Simulation summary

HSE06 run on a Ga dangling bond (backed by three N) near the interface of HfO2 on GaN(0001), 0.7 Å into the GaN from interface 1, the Ga face, (0001), of GaN against HfO2, total charge 0, reaction: Ga-H + H2O → Ga-OH + H2 (remark: one path at one site in one model; not checked against measurements) finished: forward energy barrier = 1.35 eV, backward barrier = 1.32 eV, reaction energy, ΔE = 0.03 eV
r2SCAN-D4//ωB97X-D3(BJ) run on the product complex of the gas-phase ligand exchange InHCl2 + SiH4 → InH2Cl + SiH3Cl, singlet (remark: not checked against measurements) finished: H(298 K) − ΣH(free reactants, 298 K) = -7.9 kJ/mol
r2SCAN run on Ag-Sn compound Ag₃Sn (space group Pmmn), D0a, axes ordered b < c < a, [001] tension with all other stress components relaxed to zero (remark: past the first instability in r2SCAN) finished: smallest silver–silver separation at maximum stress between atoms that were neighbours at zero strain = 2.84 Å, longest Ag–Ag bond length at peak stress (bonds as defined in the unstrained crystal) = 3.76 Å, smallest silver–tin separation at maximum stress between atoms that were neighbours at zero strain = 2.94 Å, longest Ag-Sn distance at maximum stress among pairs that are neighbours in the undeformed lattice = 3.52 Å
r2SCAN molecular dynamics run on initially bare amorphous HfO2, then modified (O replaced by 2 Cl: 2.5 per nm²), recoil ejection of HfCl from the surface, kick along the outward normal to the group HfCl as a whole with ligands that it shared with its neighbours, which has 3 Hf-O, 3 Hf-Cl and 1 Cl-Hf bonds to the surface and whose Hf lies 3.63 Å below the highest atom, 1.19 nm² cell at 0 K, one trajectory after a recoil of 19.79 eV, the departing fragment being the kicked atoms with any ligands that hung on them, less any that have broken away (remark: may be off, as the trajectory didn't conserve energy well; a learned potential made the glass) finished: m_sph of the departing fragment at t = 130.42 fs = 0.00 μB, m_sph of the departing fragment at t = 163.42 fs = 0.00 μB, m_sph of the departing fragment at t = 211.41 fs = 0.00 μB, m_sph of the departing fragment at t = 256.41 fs = 0.00 μB, m_sph of the departing fragment at t = 315.03 fs = 0.00 μB, m_sph of the departing fragment at t = 361.02 fs = 0.00 μB